Calculated properties

crystal, space group, functional, result
Bi2CdHgMg2Na6O12, "P2, no. 3", r2SCAN, formation energy -1.65 eV/atom
LiLaAl4Si4, P-3m1, "r²SCAN, with independent particles", film's extinction coefficient k at 365 nm 3.20; film's refractive index n at 365 nm 4.02
As3SiTi4, "P-6m2, no. 187", r2SCAN, shear modulus 73 GPa; Young's modulus 183 GPa
BaGe3Hf2O12Pb, "P212121, no. 19", r2SCAN, bulk modulus 52 GPa
GeO5Sc2, "C2/c, no. 15", r2SCAN, shear modulus 67 GPa; Young's modulus 176 GPa
AgBrCl2Tl2, "Pnma, no. 62", r2SCAN, magnetic moment 0.00 μB/atom
CuHfTe3Tl, "Pnma, no. 62", "AMSET without the carriers' screening of phonons (r²SCAN's bands fitted to HSE06's, with spin-orbit coupling)", mobility of electrons at 600 K by AMSET 17 cm²/(V s); peak power factor with electrons at 600 K by AMSET 25.0 μW/(cm K²); Seebeck coefficient with 10¹⁹ electrons per cm³ at 600 K by AMSET -464 μV/K; peak figure of merit with electrons at 600 K for an assumed lattice 0.97; mobility of electrons at 600 K by AMSET along the second-best axis 4 cm²/(V s); rate at which polar phonons scatter electrons in the pure crystal at 600 K 199.7 per ps
monoclinic LuNiO3, -, r²SCAN+U, magnetic moment 0.20 μB/atom